Calculated properties

With transition-state theory on rev-vdW-DF2//r2SCAN+rVV10, we obtain for MoO2Cl2 adsorbed on a full inhibitor layer of trimethoxy(phenyl)silane (bound by SiPh(OMe)3 + H* → SiC8H11O2* + CH4O; 2.1 per nm²) on a-SiO2 (4.1 OH/nm²) (1.45 nm² supercell, gas pressure 10 Pa) (remark: not checked against measurements; one patch of a glass that a learned potential made; the slab has a lower form; with estimated vibrations) a log10 of the equilibrium fractional coverage by the intact molecule, ignoring reactions (400 °C) of -10.9.
Calculations on dicarbonyl(methylcyclopentadienyl)(nitrosyl)molybdenum adsorbed on a full inhibitor layer of acetylacetone (enol) (bound by Hacac + NH2* → C5H7O2* + NH3; 3.4 per nm²), less one molecule per cell, on a-Si3N4 with 4.3 NH2/nm² and 4.3 NH/nm² (1.16 nm² supercell, gas pressure 10 Pa) with transition-state theory on rev-vdW-DF2//r2SCAN+rVV10 (remark: not checked against measurements; one patch of a glass that a learned potential made; the slab has a lower form; with estimated vibrations) yield a log10 of the equilibrium fractional coverage by the intact molecule, ignoring reactions (250 °C) of -7.8.
With transition-state theory on r2SCAN+rVV10, we obtain for bis(ethylbenzene)molybdenum adsorbed on a full inhibitor layer of bis(dimethylamino)dimethylsilane (bound by SiMe2(NMe2)2 → SiC4H12N* + C2H6N*; 1.3 per nm²) on clean tungsten (110) surface (1.48 nm² supercell, gas pressure 10 Pa) (remark: not checked against measurements; a structure isn't fully relaxed; with estimated vibrations) a log10 of the equilibrium fractional coverage by the intact molecule, ignoring reactions (250 °C) of -7.5.
Calculations on (1-ethyl-1,4-cyclohexadiene)(ethylbenzene)ruthenium adsorbed on a full inhibitor layer of ethanol (bound by EtOH → C2H5O* + ½ H2; 5.7 per nm²), less one molecule per cell, on clean ruthenium (0001) surface (1.57 nm² supercell, gas pressure 10 Pa) with transition-state theory on optB88-vdW//r2SCAN+rVV10 (remark: not checked against measurements; the inhibitors move aside, over an unknown barrier; with estimated vibrations) yield a log10 of the equilibrium fractional coverage by the intact molecule, ignoring reactions (250 °C) of -7.7.
With transition-state theory on ωB97M-V//r2SCAN+rVV10, we obtain for H2 adsorbed on a full inhibitor layer of acetylacetone (enol) (bound by Hacac + OH* → C5H7O2* + H2O; 3.3 per nm²) on a-HfO2 (6.7 OH/nm²) (1.19 nm² supercell, gas pressure 10 Pa) (remark: r2SCAN+rVV10 missed its lab check on layers' densities and losses; one patch of a glass that a learned potential made) a log10 of the equilibrium fractional coverage by the intact molecule, ignoring reactions (250 °C) of -7.7.
Calculations on MoO2Cl2 adsorbed on a full inhibitor layer of 1,2-ethanedithiol (bound by ethanedithiol + OH* → C2H5S2* + H2O; 2.7 per nm²) on a-Al2O3 (7.2 OH/nm²) (1.11 nm² supercell, gas pressure 10 Pa) with transition-state theory on r2SCAN+rVV10 (remark: not checked against measurements; one patch of a glass that a learned potential made; the slab has a lower form; with estimated vibrations) yield a log10 of the equilibrium fractional coverage by the intact molecule, ignoring reactions (400 °C) of -6.9.